{"formula": "beta-Ge3N4", "sg": "P63/m", "case": "+1.6% uniaxial strain along [0001]", "xc": "PBE", "hole effective mass mh* harmonically averaged over directions [m0]": 1.725, "strain energy per atom [meV/atom]": 3.386, "tension-positive uniaxial stress [GPa]": 5.410}
{"formula": "Si₃P₄", "sg": "P6₃/m", "xc": "PBE", "cell volume per atom [Å³ per atom]": 21.8}
{"formula": "Ca₃BaO₄", "sg": "C2/m", "xc": "PBEsol", "hole effective mass mh* harmonically averaged over directions [m0]": 0.916}
{"formula": "InSc₂N₃", "sg": "P3̄m1", "xc": "PW91", "elastic tensor component C33 [GPa]": 357.8, "elastic tensor component C44 [GPa]": 89.50, "Hill-averaged Poisson ratio": 0.243, "aggregate compressional wave velocity VP [km/s]": 7.667, "transverse elastic wave velocity in the polycrystal [km/s]": 4.468, "Debye temperature from elastic constants [K]": 643.0}